Simulation summary

Compound	Case	Functional	Work function φ [eV]
A15 Nb3Ir	(100)-oriented surface, outermost layer Nb2Ir, subsurface Nb	r²SCAN	4.4